Compound  Space group  Functional  Bulk elastic modulus [GPa]
Ir2PtV3  P4/mmm  r²SCAN  266